When an In atom (with a share of the trapped electrons; neighbours O at 2.17, 2.22, 2.22, 2.25 and 2.64 Å; nearest metal In at 2.83 Å; 5.46 Å from the defect) at interstitial H (charge -1; as a hydroxyl; nearest metals Zn at 2.4 Å, In at 2.6 Å, In at 2.7 Å, Zn at 2.8 Å and In at 2.9 Å) in non-crystalline In-Zn oxide of metal composition In:Zn = 2:1 is calculated with DFT (r2SCAN) (remark: not checked against measurements; a learned potential made the glass; it may ionize in a larger cell; metals trap two of the electrons, and in HSE06 such forms are almost never as stable as charge +1; includes a lasting rearrangement of the glass; without the cell's charged background, about 0.2 eV higher per unit of positive charge; with the core hole its sign may differ), the In 1s XPS binding energy shift (initial-state approximation) referenced to the mean of all In sites in the defect-free film is 0.24 eV and the initial-state In 1s core-level shift (CLS) from the same atom's binding energy in the pristine structure is -0.12 eV.

We ran r2SCAN+rVV10 on a loss peak (mostly the C-O stretch of CO bonded to W; the higher in wavenumber of 2 such) in the infrared difference spectrum (after less before, reacting groups only, field normal to the surface, 20 cm-1 line width) of the step W(CO)5* → W(CO)4* + CO* (earlier: W(CO)6 dissociates at its bond to CO) on bare Ru(0001) (1.0 nm² cell) (remark: such values missed their lab check in r2SCAN+rVV10; the product may have lower forms) and found that its wave number (harmonic) is 2111 1/cm.

We ran RPBE//r2SCAN+rVV10 on the reaction GeCl4(g) → GeCl3* + Cl* (dissociative adsorption) at two neighbouring atoms of a step's edge (bare Si and bare Si) on Si(001)-(2×1):H surface with SB steps of the nonrebonded type, bare only at the reaction site (4.73 nm² cell) (remark: not checked against measurements) and found that its reactant adsorption energy (negative if bound) is 0.25 eV and its energy of the product relative to the separated reactants is -1.66 eV.

When the etch step *In + *PH2 + HF(g) → *In-F + PH3(g) (HF turning PH2 into PH3; once the site has reacted with 2 HF) on clean InP(110) surface (1.47 nm² cell) is calculated with HSE06-D3(BJ)//r2SCAN+rVV10 (remark: not checked against measurements; a better way to the gas may need less; a higher saddle may lie on the way; the saddle covers only a later part of the step), the overall barrier height (greatest energy of any state above any preceding one, desorption steps included) is 1.36 eV.

We ran LAK on r2SCAN geometries on an O atom (bonded to 1 In, 2 Ga and 1 Zn; 3.03 Å from the defect) at an O vacancy holding one H (charge +1; as H on metal; the missing O was bonded to 3 In; nearest metals In at 2.1 Å, In at 2.2 Å, In at 2.6 Å, Ga at 2.7 Å and Ga at 3.2 Å) in amorphous In-Ga-Zn oxide (In:Ga:Zn = 2:1:3) (remark: such values missed their lab check; a learned potential made the glass) and found that its ¹⁷O quadrupole coupling constant (C_Q) is -1.93 MHz.

When Cd replacing Ti in TiAlN2 (space group I4_1/amd, #141) (an ordered alloy) is calculated with RPBE on r2SCAN geometries (remark: not checked against measurements), the solution energy of Cd relative to bulk Cd and bulk Ti is 5.51 eV.

When Ge on Ga's site with added H near the interface of Si3N4 on the polar faces of GaN (3.2 Å into the GaN from interface 1, the Ga face, (0001), of GaN against Si3N4) is calculated with DFT (r2SCAN) (remark: one site in one model; the passivant doesn't stay bonded at the defect; its depth differs with its charge; not checked against measurements), the H binding energy at fixed charge state q = +1 (free-atom reference, positive = bound) is 0.73 eV.

When the band of the symmetric C-H stretch of CH3 bonded to N (the higher in wavenumber of 2 such; 2 modes per cell) at the reacting site after the step SiMe2(NMe2)2 → SiMe2(NMe2)* + NMe2* on bare monoclinic HfO2 (-111) slab (1.3 nm² cell) is calculated with r2SCAN+rVV10 (remark: the product may have lower forms), the average length of the stretching bonds is 1.097 Å and the longitudinal Cartesian force constant between the bonded atoms is 28.8 eV/Å².

When an O atom (bonded to H and O; donating an H bond to F) of intact adsorbed H2O2 on amorphous Al2O3 bearing 7.2 fluorine atoms per square nanometer (coverage 0.90 per nm²) is calculated with r2SCAN ΔSCF on r2SCAN+rVV10 geometries (remark: not checked against measurements; one small patch, and a learned potential made the glass; the surface is metastable, as it has a lower form; a bond of the surface opens), the initial-state O 1s core-level shift vs. O bonded to H and O in gas-phase H2O2 is 1.60 eV.

When a Ga–Ga defect pair (Ga_Mg–Ga_Mg) in MgO (magnesia) (space group Fm-3m, #225) (charge +1, spin 1/2, about C2v symmetry, nucleus: Ga with 6 O at 2.03 to 2.04 Å, part of the defect, 3.07 Å from the atom with the most spin) is calculated with hybrid DFT (HSE06) (remark: this charge is never the stable one; the isotropic part lacks core polarization), the isotropic hf interaction constant a of ⁶⁹Ga is 115 MHz and the ⁶⁹Ga anisotropic hyperfine parameter b (A∥ = a + 2b) is -0.15 MHz.

When an O vacancy with 2 F atoms added near the interface between Al2O3 and Al0.25Ga0.75N(0001) (0.8 Å into the amorphous Al2O3 from interface 1, the Ga face, (0001), of Al0.25Ga0.75N against Al2O3) is calculated with HISS (remark: one site in one model; not checked against measurements), the total binding energy with respect to 2 isolated F atoms (positive = stable), with the charge state held at 0 is 10.46 eV and the E_b(2 F), free-atom reference, positive if bound, E_F at E_C(Al0.25Ga0.75N) is 10.46 eV.

When the gas-phase dissociation GeMe3(NiPr2)⁺ → GeMe2(NiPr2)⁺ + CH3 is calculated with ωB97M-V//ωB97X-D3(BJ) (remark: not checked against measurements), the 0 K dissociation energy is 1.80 eV.

We ran transition-state theory with Eckart tunneling on r2SCAN-D4//ωB97X-D3(BJ) on the gas-phase formation of WH4Br and SiH3Br from WH3Br2 and SiH4 via ligand exchange (remark: not checked against measurements; strong spin-orbit coupling is left out) and found that its log₁₀ of the rate coefficient in cm³ molecule⁻¹ s⁻¹ at 100 °C in the high-pressure limit is -21.2, its log₁₀ of the rate coefficient in cm³ molecule⁻¹ s⁻¹ at 200 °C in the high-pressure limit is -19.6, its log₁₀ of the rate coefficient in cm³ molecule⁻¹ s⁻¹ at 300 °C in the high-pressure limit is -18.6 and its log₁₀ of the rate coefficient in cm³ molecule⁻¹ s⁻¹ at 400 °C in the high-pressure limit is -17.8.

When the reaction SiH3Cl* → SiH2Cl* + H* on Si-terminated tetragonal MoSi2(112) precovered with 6.5 Br per nm² (1.24 nm² cell) is calculated with RPBE//rev-vdW-DF2 (remark: the surface itself rearranges; the layer rearranges into a higher form than its reference, and a lower one may exist; the layer has a lower arrangement that the search missed; the barrier may be too high, as the path starts above the reactants' lowest state), the activation barrier for the back reaction starting from separately adsorbed products is 0.93 eV.

We ran r2SCAN+rVV10//rev-vdW-DF2 on SiH4 adsorbed at 4.8 CH3 nm⁻² precoverage on the Si-terminated tetragonal WSi2(112) surface (1.24 nm² cell) (remark: the same calculation in rev-vdW-DF2 missed its lab check on clean surfaces) and found that its surface binding energy of the adsorbate, E_b (negative if bound) is -0.18 eV and its adsorption energy relative to that on the clean surface (positive = destabilized) is 0.05 eV.

We ran DD-r2SCAN on a C–Mg defect pair (C_Si–Mg_Si) in 4H-silicon carbide (on the quasi-cubic site of Si and the quasi-cubic site of Si, net spin 1 μB at charge -1 and 0 μB at charge -2) (remark: such values missed their lab check) and found that its emission linewidth at 0 K for electron capture by the -1 charge state is 0.46 eV and its emission FWHM at 0 K for hole capture in charge state -2 is 0.41 eV.